r²SCAN predicts that Rh at the vanadium position (Rh(V)) (site 1 of 3) in barium vanadium oxide (Ba5V5O14) (P-3m1) (1 in 5) has a mean density of states in a window of roughly ±0.4 eV centred on EF of 0.222 states/eV per atom, a spin polarisation of the electronic states near the Fermi level of 96.45 %, a net spin magnetic moment per cell of 5 μ_B and a largest local magnetic moment (spin contribution) of 1.671 μ_B.